{"compound": "PbSb₂Te₄", "space_group": "R-3m", "system": "temperature: 600, bands: hse06, doping: 20", "method": "Boltzmann transport with scattering in proportion to the density of states (r²SCAN's bands fitted to HSE06's, with spin-orbit coupling)", "Seebeck coefficient at 600 K and an electron concentration of 10²⁰ cm⁻³ with a scattering rate proportional to the density of states [μV/K]": -15, "Seebeck coefficient α at 600 K for 10²⁰ cm⁻³ hole doping with relaxation time τ ∝ 1/DOS [μV/K]": 11}